crystal & functional & remark & rate per path of exchange with a surface atom (25 °C) [s⁻¹] & rate per path of exchange with a surface atom (100 °C) [s⁻¹] & rate per path of exchange with a surface atom (250 °C) [s⁻¹] & rate per path of exchange with a surface atom (400 °C) [s⁻¹] \\
\hline
lone Mo adatom on an Zn-doped Mo(110) surface (1/4 of top-layer sites substituted) & transition-state theory on PBEsol with r2SCAN+rVV10's prefactor & not checked against measurements; the added element's arrangement is assumed; the prefactor is assumed, and may be tenfold off & 2.3e-06 & 0.010 & 150 & 31000 \\
lone Cu adatom on an W-doped Cu(100) surface (1/4 of top-layer sites substituted) & transition-state theory on r2SCAN+rVV10 with PBEsol's prefactor & not checked against measurements; the added element's arrangement is assumed; the prefactor is assumed, and may be tenfold off & 2300 & 160000 & 2.1e+07 & 3.1e+08 \\
single Cu adatom on Ru(0001) with Sb in a quarter of its top layer & transition-state theory on RPBE with PBEsol's prefactor & not checked against measurements; the added element's arrangement is assumed; the prefactor is assumed, and may be tenfold off & 0.047 & 27 & 38000 & 2.1e+06 \\